formula; space group; method; volume [Å³/atom]
WMo2B3; Cmcm; PBE; 10.4